Computed values

cubic In2O3, defect pair of oxygen-site nitrogen and oxygen-site nitrogen, q = +3, S = 1/2, approximately C1 symmetry
functional: PBEsol on HSE06 geometries
total indium spin population: 0.10 electrons
total nitrogen spin population: 0.77 electrons
total oxygen spin population: 0.13 electrons